DFT results

## amorphous In-Ga-Zn-O (In:Ga:Zn = 4:2:3), In atom (with a share of the trapped electrons; neighbours O at 2.15, 2.16, 2.16, 2.27 and 2.52 Å; nearest metal In at 3.09 Å; 1.73 Å from the defect) at an O vacancy (charge 0; the missing O was bonded to 3 In and 1 Zn; nearest metals In at 1.7 Å, In at 2.1 Å, Zn at 2.4 Å, In at 2.7 Å and Zn at 3.1 Å)
HSE06 on r2SCAN geometries results
remark: such values missed their lab check, which had only other elements; a learned potential made the glass; it may ionize in a larger cell
¹¹⁵In C_Q: 119 MHz
electric field gradient asymmetry parameter: 0.81

## 2×1-reconstructed Si₀.₅Ge₀.₅(100) surface, one Cl per dimer atom, etch step (*Si)2GeCl2 + Cl(g) → (*Si)GeCl3 + *Si• (Cl• breaking the Ge-Si back bond, from the Ge side; once the site has reacted with 1 Cl2), site with one Ge atom initially bonded to two Cl (2.14, 2.24 Å) and two Si (2.37, 2.46 Å), 1.22 nm² surface cell
HSE06-D3(BJ)//r2SCAN+rVV10 results
remark: this method missed its lab check on barriers; includes the strain of a crowded layer; its electronic state is in doubt; one random arrangement of the alloy; semilocal DFT tends to lower or remove radicals' barriers; the etchant has already bound at the start; the path was followed in a higher electronic state; the saddle may be that of another motion
forward activation energy, relative to the initial state (IS): 0.12 eV

## gaseous SiHFCl2, name: dichlorofluorosilane
ωB97X-D3(BJ) results
angle F-Si-H: 109 °

## reaction Ru(acac)3* → Ru(acac)2* + acac* on Ru/Si-terminated CsCl-type RuSi(110), acac: acetylacetonate
rev-vdW-DF2 results
remark: DFT didn't follow the whole path
ruthenium-oxygen distance in the activated complex (bond being broken): 2.06 angstrom
imaginary frequency of the transition state (magnitude, rigid slab): 98 cm⁻¹
net adsorbate charge at the transition state from Bader analysis: -0.42 e
zero-point vibrational energy correction to the forward reaction barrier: -0.02 eV

## gaseous AsHF, name: fluorohydridoarsenic
ωB97M-V//ωB97X-D3(BJ) results
weight of As-centered 4p orbitals in the relaxed anion's excess-electron orbital: 93 %
weight of F-centered 2p orbitals in the relaxed anion's excess-electron orbital: 5 %
r_rms of the extra electron's orbital in the relaxed anion: 1.8 angstrom

## amorphous In-Zn-O with In:Zn = 1:3, O atom (bonded to 2 In and 1 Zn; to 2 In and 2 Zn without the defect; 2.58 Å from the defect) at an O vacancy holding two H (charge 0; as two H on metals; the missing O was bonded to 2 In and 2 Zn; nearest metals Zn at 1.9 Å, Zn at 2.3 Å, In at 2.4 Å, In at 2.6 Å and Zn at 2.7 Å)
r²SCAN results
remark: such values missed their lab check; a learned potential made the glass; includes a lasting rearrangement of the glass
nuclear quadrupole coupling constant C_Q of ¹⁷O: 4.84 MHz
electric field gradient asymmetry parameter: 0.40

## Ge–O bond cleavage in Ge(OH)₃-OSiH₃ (a cluster model of SiGe oxide) by aqueous H₂PO₄⁻, associative attack at 1 molar etchant, with 3 more water molecules included explicitly
ωB97M-V/SMD//B3LYP-D4 results
remark: this method missed its lab check
ΔG(separated reactants → reactant complex) at 25 °C: 6.7 kJ/mol
Gibbs free energy of the first transition state (Ge-O bond formation) relative to the separated reactants at 25 °C: 22.5 kJ/mol
free energy of the adduct intermediate relative to the isolated reactants at 25 °C: 9.0 kJ/mol
G_rel of transition state 2 (H transfer and Ge–O bond rupture, 25 °C, zero at the isolated reactants): 30.4 kJ/mol
ΔG of the product complex vs. separated reactants (25 °C): 12.5 kJ/mol

## Cu(111) with adsorbed CH₂CHOH
r2SCAN+rVV10//rev-vdW-DF2 results
remark: the same calculation in rev-vdW-DF2 missed its lab check on binding energies
harmonic Gibbs free energy of adsorption at 10 Pa and 200 °C: 0.48 eV
harmonic Gibbs free energy of adsorption at 10 Pa and 300 °C: 0.71 eV
harmonic Gibbs free energy of adsorption at 10 Pa and 400 °C: 0.95 eV

## boron monophosphide (No. 216), Frank partial of vacancy type, Burgers vector 1/3⟨111⟩, line along ⟨110⟩, fault plane (111), core structure: 5/7 ring, with every atom fourfold, dipole array with cores 13 Å apart
r²SCAN results
remark: the same calculation in HSE06 missed its lab check; the cell has little or no gap, so it may not be converged; bands overlap or are partly filled
energy of the highest occupied state above the bulk valence band maximum, taken over both cores, for a bulk band gap of 1.42 eV: 0.58 eV
energy of the lowest empty state with respect to the top of the bulk valence band, taken over both cores, at a bulk energy gap of 1.42 eV: 0.56 eV

## bixbyite In2O3 (Ia-3), interstitial N, with the pure elements as reservoirs
rev-vdW-DF2 with HSE06 band edges results
remark: a lower state may be missing; not checked against measurements
formation energy for E_F in the middle of the band gap: 3.06 eV
preferred defect charge q with the electron chemical potential at mid-gap: 2 e

## Se + Ta system (two neutral atoms in free space), lowest state found, impact parameter b = 0, vs. E_cm
scalar-relativistic ωB97M-V results
remark: not checked against measurements
distance of closest approach at 1000 eV: 0.672 angstrom
distance of closest approach at 3000 eV: 0.4965 angstrom

## wurtzite indium(III) nitride (No. 186)
r²SCAN results
unit cell dimension a: 3.552 angstrom
c: 5.729 angstrom
experimental value: a = 3.54, c = 5.7 Å

## HfMo2 (Fd-3m), r2SCAN structure
PBEsol results
average Fermi velocity: 6.17 ×10⁵ m/s

## P substituting for one Ir atom at a depth of 0.8 Å in Si-terminated IrSi(011), P relaxes to an off-site position, axes chosen so that b < a < c
rev-vdW-DF2 results
remark: metastable, as the impurity lies lower away from the site
h_P above the clean-surface top atomic plane: 0.22 angstrom
P off-centering distance: 1.32 angstrom
d_min(P–Ir): 2.33 angstrom
d_min(P–Si): 2.42 angstrom
partial charge on P from Bader analysis: -0.35 e
Δr_max (host atoms): 0.54 angstrom

## SiH₂Cl₂ adsorbed on Co(0001) bearing a monolayer H overlayer in fcc hollows, non-dissociative adsorption, θ = 1.19 nm⁻²
r2SCAN+rVV10 results
q_ads (Bader, net): -0.01 e
adsorbate-induced work-function shift, Δφ: -0.19 eV
unsigned net spin moment of the adsorbate by Hirshfeld population analysis: 0.00 Bohr magnetons

## gas-phase dissociation NEtMe⁺ (rearranged) → CH3CH2NCH2⁺ + H, parent molecule: ethylmethylaminyl radical
ωB97M-V//ωB97X-D3(BJ) results
remark: not checked against measurements
reaction energy for dissociation at 0 K: 5.12 eV

## the reaction SiF2N(CH3)2* → SiFN(CH3)2* + F* on Ni-terminated δ-Ni2Si(100) (axes b < a < c)
optB88-vdW//rev-vdW-DF2 results
remark: the same calculation in rev-vdW-DF2 missed its lab check
intrinsic activation energy of the surface step, from the adsorbed reactant: 1.05 eV

## aqueous [Sc(NH₃)(OH)(H₂O)₄]²⁺ ion, octahedrally coordinated, singlet spin state
B3LYP-D4/C-PCM with no outer waters results
largest harmonic vibrational wave number ν̃: 3888 cm⁻¹

## wz-Al₀.₆₇Sc₀.₃₃N with Ge and compensating vacancies on 6.25% and 2.08% of the cation lattice sites, respectively, fully relaxed, single Al₂₈Sc₁₆Ge₃N₄₈ SQS, single domain
LDA results
remark: not checked against measurements
piezoelectric tensor element e33: 2.81 C/m²
piezoelectric tensor element e31: -0.63 C/m²
piezoelectric tensor element e15: -0.27 C/m²
e31,f piezoelectric coefficient of a substrate-clamped film: -2.58 C/m²

## an O vacancy holding two H in amorphous Ga-Zn oxide (Ga:Zn = 2:1), mean over sites
HSE06 + transition-state theory with r2SCAN prefactors results
remark: a learned potential made the glass; not checked against measurements
log10 k, k in s⁻¹, for the lowest-barrier conversion of two H on metals into H₂, charge state 0, 100 °C: -5.0
log10 k, k in s⁻¹, for the lowest-barrier conversion of two H on metals into H₂, charge state 0, 250 °C: 0.2
log10 k, k in s⁻¹, for the lowest-barrier conversion of two H on metals into H₂, charge state 0, 400 °C: 3.1

## methylated amorphous SiO₂ with 2.8 Si-CH₃/nm² and 1.4 OH/nm² (model of SiOCH), reaction O-H* + APTES → O-Si(OEt)2(C3H8N)* + EtOH (APTES = (3-aminopropyl)triethoxysilane), A = 1.45 nm², P = 10 Pa
transition-state theory on r2SCAN+rVV10 results
remark: this method missed its lab check on sticking probabilities; one patch of a glass that a learned potential made; the slab may have a lower form
Arrhenius activation energy for reaction from the adsorbed state (250 °C): 1.14 eV
log₁₀ of the Arrhenius prefactor for the surface reaction starting from the adsorbed state, in s⁻¹, at 250 °C: 11.1
log10 of the forward rate constant from the adsorbed state (s⁻¹) at 250 °C: 0.2
log10 of the rate constant of the reverse reaction in s⁻¹ at 250 °C: 3.5
log10 of the reaction probability at 250 °C: -8.2

## LaPt (Cmcm), (010) top surface, current in that plane and perpendicular to [100], single crystal with fully diffuse surfaces
r2SCAN + a Boltzmann size-effect model results
remark: not checked against measurements; its bulk resistivity comes from a calculation that missed its lab check
295 K resistivity of a square nanowire, 5 nm × 5 nm cross-section: 28.4 μΩ-cm
295 K resistivity of a square nanowire, 10 nm × 10 nm cross-section: 21.0 μΩ-cm
295 K resistivity of a square nanowire, 20 nm × 20 nm cross-section: 17.4 μΩ-cm

## clean TiN(100), reaction [C6H18NSi2]* + Ru(EtCp)2 → EtCp* + [C6H18NSi2]Ru(EtCp) (Ru(EtCp)2 = bis(ethylcyclopentadienyl)ruthenium) at a full inhibitor layer of hexamethyldisilazane (bound by SiMe3(NHSiMe3) → Si2C6H18N* + ½ H2; 1.7 per nm²), A = 1.78 nm², P = 10 Pa
transition-state theory on rev-vdW-DF2//r2SCAN+rVV10 results
remark: not checked against measurements; from a constrained structure, not a true saddle; its electronic state is in doubt; the final products' energy is unknown; with estimated vibrations
log10(r_net / s⁻¹) per site at 150 °C, competing reactions neglected: -65.9
log10(r_net / s⁻¹) per site at 250 °C, competing reactions neglected: -53.5
log10(r_net / s⁻¹) per site at 350 °C, competing reactions neglected: -45.0

## amorphous InGaZnO₄ cooled from the melt at 270 K/ps, O atom (bonded to 1 Ga and 3 Zn; to 1 Ga and 2 Zn without the defect; 2.74 Å from the defect) at interstitial H (charge -1; as H on metal; nearest metals Zn at 1.6 Å, Zn at 1.8 Å, In at 2.7 Å, Zn at 3.2 Å and Zn at 3.6 Å)
LAK on r2SCAN geometries results
remark: such values missed their lab check; a learned potential made the glass; the structure isn't a minimum in HSE06; usually not the lowest form at this charge
nuclear quadrupole coupling constant C_Q of ¹⁷O: -3.67 MHz

## Rh + Tl system (two neutral atoms in free space), for the lowest-energy unrestricted determinant found
scalar-relativistic Hartree-Fock results
remark: unlike r2SCAN's
2M_S at R = 1.8 Å: 2
2M_S at R = 2 Å: 2

## cubic aluminium phosphide, vacancy on Al's site, net charge -3 per defect, number density 1 x 10^20/cm^3, scattering by free charge carriers excluded
HSE06 (partly with r2SCAN force constants) + T-matrix and Boltzmann transport results
remark: the same calculation in r2SCAN missed its lab check on dopants that give free carriers; the defect's scattering is probably a little low; the change in the bonds probably reaches beyond the atoms calculated; a lower structure may have been missed; this charge state may not be the stable one
lattice contribution to thermal conductivity at 300 K including boundary scattering with L_b = 20 nm: 9.53 W m-1 K-1
lattice contribution to thermal conductivity at 300 K including boundary scattering with L_b = 100 nm: 17.2 W m-1 K-1
lattice contribution to thermal conductivity at 300 K including boundary scattering with L_b = 1000 nm: 28.1 W m-1 K-1

## 5-layer WSe₂ with AbA BaB AbA BaB AbA stacking, stacking listed bottom to top, anions in uppercase
r2SCAN+rVV10 results
remark: not checked against measurements
difference in mean electrostatic potential at the atomic sites (layer 5 minus layer 4, counted from the bottom): -7.1 mV
electron transfer into layer 5 from the underlying layer 4: 0.10 ×10¹² cm⁻²

## OH-terminated amorphous HfO₂ (6.7 OH nm⁻²), C atom (bonded to 3 H and C) of intact adsorbed BuSH, 0.84 nm⁻² coverage
PBEsol ΔSCF on r2SCAN+rVV10 geometries results
remark: its lab check passed, but had no case like this; one small patch, and a learned potential made the glass
C 1s core-level binding energy (CLBE, from the surface's pre-adsorption vacuum level, aligned to one measured peak): 289.62 eV

## amorphous In-Ga-O with In:Ga = 1:2, O atom (bonded to 3 Ga; 3.45 Å from the defect) at interstitial H (charge +1; as a hydroxyl; nearest metals Ga at 2.4 Å, Ga at 2.5 Å, In at 2.6 Å, In at 2.9 Å and In at 3.1 Å)
LAK on r2SCAN geometries results
remark: such values missed their lab check; a learned potential made the glass
nuclear quadrupole coupling constant C_Q of ¹⁷O: 4.23 MHz

## beta-trisilicon tetranitride, (B_Si + C_N) complex, charge +1, spin 1/2, on the N site with 3 Si at a mean 1.73 Å, about C1 symmetry, nucleus: C with 1 N at 1.54 Å and 2 Si at 1.88 Å, part of the defect and with the most spin
HSE06 results
isotropic ¹³C hyperfine coupling constant: 139 MHz
b(¹³C) (where A∥ = a + 2b): 71.2 MHz
∫(ρ↑ − ρ↓) dV over the atom's Voronoi cell: 0.746 electrons
integrated s spin density inside the atomic PAW sphere: 0.033 electrons
atomic p spin population ρ_p (PAW sphere): 0.392 electrons

## gas-phase dissociative electron attachment e⁻ + nPr → CH3CH2CH + H⁻, parent molecule: propyl radical
B2GP-PLYP-D3(BJ)//ωB97X-D3(BJ) results
remark: not checked against measurements; a ground state's spin is unsure
thermodynamic threshold energy at 0 K: 4.04 eV

## a free-standing (110) film of 6 cation layers cut from tetragonal (P42/nmc) Hf0.5Zr0.5O2, indexed on a 3.6 × 3.6 × 5.2 Å cell, Hf and Zr in alternate planes, at +3% biaxial strain, bare, held to its symmetry
r2SCAN+rVV10 results
remark: not checked against measurements; keeps its phase only while its symmetry is held
⟨q_Bader⟩ of cations in cation layer 1 (surface layer = 1, average of both faces): 2.61 e
⟨q_Bader⟩ of cations in cation layer 2 (surface layer = 1, average of both faces): 2.67 e
⟨q_Bader⟩ of cations in cation layer 3 (surface layer = 1, average of both faces): 2.67 e